Simulation summary

Calculations on a C atom (in C2H6AlO3; bonded to 2 H, O and Al) of the adsorbed product of the step O-AlMe2* + O3 → O-AlMe(CH2-OOOH)* (earlier: AlMe3 monomer binds at O-H and loses Me as CH4) on (101) face of alpha-cristobalite SiO2 carrying 4.9 hydroxyls per square nanometre as single silanols (surface coverage 0.61 nm⁻²) with r2SCAN ΔSCF on r2SCAN+rVV10 geometries (remark: its lab check passed, but had no case like this; the product may have lower forms) yield a C 1s binding energy (referenced to the vacuum level of the adsorbate-free surface, calibrated to one measured line) of 290.69 eV.
Calculations on a C atom (bonded to 3 H and Si; C-Si 1.87 Å; one of 3 alike) of intact adsorbed SiMe4 on (2×2)-O_hcp/Ru(0001) at θ_O = 0.25 (surface coverage 0.99 nm⁻²) with r2SCAN ΔSCF on r2SCAN+rVV10 geometries (remark: its lab check passed, but had no case like this; the hole is probably overscreened in this small cell) yield a C 1s BE (vs. EF, one-point calibration to experiment) of 283.82 eV.